DFT results

Formula  Symmetry  Method  Width of hyperbolic range [eV]  Mean interband ε2 from 800 to 2500 nm
Zn2Ga2Al3  C2/m  r2SCAN  0.00  67
zirconium cobalt ruthenium silicide ZrCoRuSi₂  No. 119  r2SCAN  0.00  27
Sr-Ag-Au-Zn compound SrAgAuZn₂  No. 44  r2SCAN  0.00  42
LiAmSe2  R-3m  r2SCAN  0.00  3.5
rhodium indium silicide Rh₂InSi  No. 59  r2SCAN  0.00  32
Y-Cu-Au compound Y₆CuAu₅  No. 65  r2SCAN  0.00  29
Ag5GaTe6  C2/m  r2SCAN+rVV10  0.00  41
Zr-Mo compound ZrMo₂  No. 194  r2SCAN  0.00  55
ordered IrSn₀.₇₅Si₀.₂₅  No. 6  r2SCAN  0.00  22
Ba-Au-Zn-In compound Ba₃Au₄Zn₂In₂  No. 164  r2SCAN  0.00  30
Ca2MgPt2In3  Cm  r2SCAN  0.00  30
Pd-In-Ga compound PdIn₂Ga₃  No. 194  r2SCAN  0.00  88
Mg-Ag-Ga compound MgAgGa₁₄  No. 123  r2SCAN  0.00  128
Rh-Pt-In compound RhPtIn₂  No. 123  r2SCAN  0.00  22
Ca-Pd-Ag-Ga compound Ca₂Pd₄AgGa₃  No. 115  r2SCAN  0.00  44
magnesium rhodium indium germanide Mg₃RhIn₃Ge₂  No. 189  r2SCAN  0.00  21
Fe-Ni compound Fe₈Ni  No. 139  r2SCAN  0.00  27
Ca-Au-Ga-Sn compound Ca₃AuGa₃Sn₂  No. 189  r2SCAN  0.02  32
Sr-Mg-Pd-In compound SrMgPd₂In₄  No. 38  r2SCAN  0.00  40
Mg-In-Al compound Mg₅InAl₂  No. 140  r2SCAN  0.00  78
Mg-Pt-Ga compound Mg₂PtGa₆  No. 12  r2SCAN  0.00  54
Ba-Pd-In compound BaPdIn₆  No. 123  r2SCAN  0.00  29
Y2ScCu  P4mm  r2SCAN  0.00  35
Sc3NiPt2  P4/mmm  r2SCAN  0.00  11